Formula & Space group & Method & Result & lab value \\
\hline
FePt2Cu & I4/mmm & r2SCAN & density 15.45 g/cm³; cohesive energy 5.31 eV/atom; states at Fermi level 0.401 per eV per atom & FePt2Cu (tulameenite, P4/mmm): density 15.21 g/cm³ (calculated from X-ray cell) \\
PdGeS3 & C2/m & r²SCAN+rVV10 & density 4.27 g/cm³; energy above competing phases -1 meV/atom; cohesive energy 3.98 eV/atom & PdGeS3 (monoclinic): density 4.298 g/cm³ (X-ray density) \\
BaIrF$_6$ & R-3, no. 148 & r2SCAN & density 6.43 g/cm³; energy above competing phases -118 meV/atom; cohesive energy 4.53 eV/atom & - \\
RhVO$_4$ & P2/c, no. 13 & r2SCAN & density 6.11 g/cm³; energy above competing phases 38 meV/atom; cohesive energy 5.40 eV/atom & - \\